DFT results

La3SiBr3 (I4_132) was studied in DFT (r2SCAN), where its net magnetization equals 0.00 Bohr magnetons per atom.